{"compound": "trigonal Al₃Ni₂", "space_group": "P3̄m1, #164", "system": "Au incorporated on the Al sublattice, most stable of the symmetry-inequivalent sites", "method": "r2SCAN", "Au Bader charge [e]": -1.38, "local magnetic moment on Au [μB]": 0, "defect relaxation volume [Å3]": 3.7, "closest Au-Ni contact [Å]": 2.54, "closest Au-Al contact [Å]": 2.63}
{"compound": "an extra Au atom in amorphous Ni55W45", "system": "relaxed from the largest voids, mean over sites", "method": "r2SCAN", "remark": "a learned potential made the glass", "Au Bader charge in the transition state for the lowest-barrier migration hop [e]": -0.80, "V_Bader(Au) at the lowest-barrier saddle point [Å3]": 17.9, "Au magnetic moment at the saddle point of the easiest hop [μB]": 0, "dNN(Au) at the saddle point of the lowest-barrier hop [Å]": 2.41}
{"compound": "Au atom dissolved interstitially in amorphous Mo₂C", "system": "optimized from starting points in the largest free-volume pockets, avg. over sites", "method": "r2SCAN", "remark": "a learned potential made the glass", "Au Bader charge in the transition state for the lowest-barrier migration hop [e]": -0.90, "V_Bader(Au) at the lowest-barrier saddle point [Å3]": 19.6, "Au magnetic moment at the saddle point of the easiest hop [μB]": 0, "dNN(Au) at the saddle point of the lowest-barrier hop [Å]": 2.46}
{"compound": "hexagonal molybdenum monocarbide (MoC)", "space_group": "P6̄m2, #187", "system": "Au diffusion via vacancies, on the Mo sublattice, in a pair with one Mo vacancy", "method": "r2SCAN", "Bader charge on Au at the saddle point [e]": 0.02, "magnetic moment of Au at the transition state [μB]": 0, "relaxation volume ΔV_rel at the transition state [Å3]": 2.6, "minimum Au-C distance at the transition state [Å]": 2.13, "minimum Au-Mo distance at the transition state [Å]": 2.55}